compound	case	functional	remark	net growth per cycle (GPC) of W at 300 °C [atoms/nm²]	net growth per cycle (GPC) of W at 400 °C [atoms/nm²]
thermal ALD of tungsten films on W(110) from WOCl$_4$, with CH$_3$CH(CH$_3$)OH as the second reactant	doses: 10 Pa for 2 s then 100 Pa for 10 s, with 5 s purges	a mean-field microkinetic model on rev-vdW-DF2 (worse than guessing on published processes)	this model missed its lab check; no growth of W; that may be false, as this functional puts deposition too far uphill	0.00	0.00